Computed values

Q: What does optB88-vdW give for an intermetallic YScRuAg(110) slab in P4mm, No. 99 (9.3 Å film) (remark: doubtful)?
A: The electronic DOS in a window of about ±0.2 eV centered on the Fermi energy is 0.731 states/eV per atom.

Task: estimate the r2SCAN+D3(BJ) result for the (010) face of copper platinum antimonide CuPtSb in Cmce, No. 64 (12.0 Å film).
Answer: electronic DOS in a window of about ±0.2 eV centered on the Fermi energy 0.496 states/eV per atom

Task: estimate the DFT-r2SCAN result for a thin film exposing the (11-20) face of strontium palladium antimonide SrPdSb (about 9 Å thick (on the ordered crystal's own axes)).
Answer: electronic DOS in a window of about ±0.2 eV centered on the Fermi energy 0.668 states/eV per atom

Q: What does r2SCAN+SOC give for the (001) face of platinum bismuth selenide PtBiSe in P213, No. 198 (9.7 Å film)?
A: The electronic DOS in a window of about ±0.2 eV centered on the Fermi energy is 0.401 states/eV per atom.

Q: What does DFT-PBEsol give for a thin film exposing the (100) face of intermetallic LaAg4Al2 (about 10 Å thick (on the ordered crystal's own axes), with Au for the outermost Ag) (remark: doubtful)?
A: The electronic DOS in a window of about ±0.2 eV centered on the Fermi energy is 0.552 states/eV per atom.

Q: What does DFT-r2SCAN give for intermetallic SrMg4 in I4/m, No. 87?
A: The electronic DOS in a window of about ±0.2 eV centered on the Fermi energy is 0.438 states/eV per atom.

Q: What does SOGGA give for LaRuIrP2 in P4/nmm?
A: The electronic DOS in a window of about ±0.2 eV centered on the Fermi energy is 0.360 states/eV per atom.

Task: estimate the DFT-PBEsol result for an intermetallic Co8Al(100) slab in I4/mmm, No. 139 (11.1 Å film).
Answer: electronic DOS in a window of about ±0.2 eV centered on the Fermi energy 1.132 states/eV per atom, spin polarization near the Fermi level -67.40 % and largest single-site spin moment (m_max) 1.850 Bohr magnetons

Q: What does DFT (LDA) give for the zirconium vanadium nitride Zr2VN2 in C2/m, No. 12?
A: The electronic DOS in a window of about ±0.2 eV centered on the Fermi energy is 0.425 states/eV per atom.

Q: What does DFT (LDA) give for a thin film exposing the (001) face of intermetallic VW (about 9 Å thick ({110} on the underlying cubic axes), with Hf for the outermost V)?
A: The electronic DOS in a window of about ±0.2 eV centered on the Fermi energy is 1.007 states/eV per atom.

Task: estimate the LDA (VWN) result for an intermetallic ZnAl3(110) slab in P4/mmm, No. 123 (10.0 Å film) (remark: doubtful).
Answer: electronic DOS in a window of about ±0.2 eV centered on the Fermi energy 0.345 states/eV per atom

Task: estimate the DFT-HSE06 result for the (100) surface of ZrTaSi in P4/nmm (7.6 Å film).
Answer: electronic DOS in a window of about ±0.2 eV centered on the Fermi energy 0.660 states/eV per atom

Task: estimate the BEEF-vdW result for an intermetallic Mg4La5Al(110) slab in P4/mmm, No. 123 (10.9 Å film).
Answer: electronic DOS in a window of about ±0.2 eV centered on the Fermi energy 1.127 states/eV per atom

Task: estimate the DFT (LDA) result for an intermetallic Ca2IrZn6(0001) slab in P-3m1, No. 164 (11.9 Å film) (remark: doubtful).
Answer: electronic DOS in a window of about ±0.2 eV centered on the Fermi energy 0.426 states/eV per atom

Q: What does mBEEF give for the (11-20) face of hafnium aluminum nitride Hf6AlN in R-3, No. 148 (12.4 Å film)?
A: The electronic DOS in a window of about ±0.2 eV centered on the Fermi energy is 0.874 states/eV per atom.

Q: What does DFT-r2SCAN give for the (100) face of yttrium rhodium aluminum germanide Y2RhAl4Ge2 in I4/mmm, No. 139 (4.2 Å film)?
A: The electronic DOS in a window of about ±0.2 eV centered on the Fermi energy is 0.449 states/eV per atom.